At the transition-state theory on rev-vdW-DF2//r²SCAN+rVV10 level, the reaction Ru(acac)3 → Ru(acac)2* + acac* (Ru(acac)3 = tris(acetylacetonato)ruthenium) at a full inhibitor layer of butanethiol (bound by BuSH → C4H9S* + ½ H2; 5.7 per nm²), less one molecule per cell, on bare Ru(0001) (1.57 nm² cell, gas at 10 Pa) (remark: not checked against measurements; a structure isn't fully relaxed; a surface atom is drawn up, over an unknown barrier; from a constrained structure, not a true saddle; with estimated vibrations) shows a log10 of the rate constant from the adsorbed state in s⁻¹ at 250 °C of -50.5.
According to transition-state theory on HSE06-D3(BJ)//r²SCAN+rVV10, the reaction O-H* + CoCp(CO)2 → O-Co(CO)2* + CpH (CoCp(CO)2 = dicarbonyl(cyclopentadienyl)cobalt) at a full inhibitor layer of acetic acid (bound by AcOH + OH* → C2H3O2* + H2O; 0.7 per nm²) on methylated amorphous SiO2 (a model of SiOCH), with 2.8 Si-CH3 and 1.4 OH per nm² (1.45 nm² cell, gas at 10 Pa) (remark: not checked against measurements; one patch of a glass that a learned potential made; the slab may have a lower form; with estimated vibrations) has a log10(net TOF / s⁻¹) at 150 °C, without competing reactions of -24.9, a log10(net TOF / s⁻¹) at 250 °C, without competing reactions of -20.4 and a log10(net TOF / s⁻¹) at 350 °C, without competing reactions of -17.2.
According to transition-state theory on rev-vdW-DF2//r²SCAN+rVV10, the reaction O-H* + HfCp2Cl2 → O-Hf(C5H5)2Cl* + HCl (HfCp2Cl2 = dichlorobis(cyclopentadienyl)hafnium) on amorphous RuO2 film on Ru(0001) bearing 3.8 OH/nm² (model of the native oxide on Ru) (A = 1.57 nm², P = 10 Pa) (remark: this method missed its lab check on sticking probabilities; a lower path may exist; its electronic state is in doubt; one patch of a glass that a learned potential made) has a log10(k_rev/s⁻¹) at 250 °C of 9.8 and a base-10 logarithm of the reactive sticking coefficient, 250 °C of -0.3.
According to transition-state theory on r²SCAN+rVV10, tetrakis(dimethylamido)hafnium adsorbed on a full inhibitor layer of 1-hexene (bound by BuCHCH2 → C6H11* + ½ H2; 3.4 per nm²), less one molecule per cell, on W(110) (clean surface) (A = 1.48 nm², P = 10 Pa) (remark: not checked against measurements; with estimated vibrations) has a log10 of the equilibrium fractional coverage by the intact molecule at 250 °C, ignoring reactions of -7.1.
At the transition-state theory on optB88-vdW//r²SCAN+rVV10 level, MoO2Cl2 adsorbed on a full inhibitor layer of (dimethylamino)trimethylsilane (bound by SiMe3(NMe2) + H* → SiC3H9* + C2H7N; 3.1 per nm²) on hydroxylated monoclinic HfO2(-111), with 2.3 terminal OH and 2.3 bridging OH per nm² (1.31 nm² cell, gas at 10 Pa) (remark: not checked against measurements; with estimated vibrations) shows a log10 of the equilibrium fractional coverage by the intact molecule at 400 °C, ignoring reactions of -9.9.
At the transition-state theory on r²SCAN+rVV10 level, the reaction Ru(C6H6)(chd) → C12H13Ru* + H* (by C-H scission; Ru(C6H6)(chd) = (benzene)(1,3-cyclohexadiene)ruthenium) at a full inhibitor layer of aniline (bound by aniline → C6H6N* + ½ H2; 5.4 per nm²) on Cu(111) (clean surface) (A = 1.48 nm², P = 10 Pa) (remark: not checked against measurements; a surface atom is drawn up, over an unknown barrier; from a constrained structure, not a true saddle; with estimated vibrations) shows an activation energy for reaction out of the adsorbed state from the Arrhenius equation at 250 °C of 3.31 eV, a log10 A (s⁻¹), reaction from the adsorbed state, 250 °C of 13.5, a log10 of the rate constant from the adsorbed state in s⁻¹ at 250 °C of -18.4 and a base-10 logarithm of the reactive sticking coefficient, 250 °C of -32.8.
At the transition-state theory on optB88-vdW//r²SCAN+rVV10 level, tris(cyclopentadienyl)lanthanum adsorbed on clean TiN(100) (slab cell with a surface area of 1.16 nm²) (remark: not checked against measurements) shows an Arrhenius activation energy of molecular desorption at 250 °C of 1.19 eV, a common logarithm of k_des in s⁻¹ for the molecularly adsorbed species leaving intact at 150 °C of 4.2, a common logarithm of k_des in s⁻¹ for the molecularly adsorbed species leaving intact at 250 °C of 7.0, a common logarithm of k_des in s⁻¹ for the molecularly adsorbed species leaving intact at 350 °C of 8.8 and a common logarithm of k_des in s⁻¹ for the molecularly adsorbed species leaving intact at 450 °C of 10.1.
According to optB88-vdW//r²SCAN+rVV10, the reaction N-H* + Al(iBu)3 → N-Al(iBu)2* + isobutane (Al(iBu)3 = triisobutylaluminium) on a-Si3N4 with 4.3 NH2/nm² and 4.3 NH/nm² (slab cell with a surface area of 2.33 nm²) (remark: not checked against measurements; its edge-sharing tetrahedra may be unusually reactive; one patch of a glass that a learned potential made; the slab has a lower form) has a reaction energy with the products still adsorbed, referenced to the separated reactants of -3.05 eV, an overall energy change of reaction from isolated reactants to isolated products of -2.50 eV, an overall reaction energy, separated reactants to separated products (annealed surface) of -2.63 eV and a byproduct desorption energy, E_des of 0.55 eV.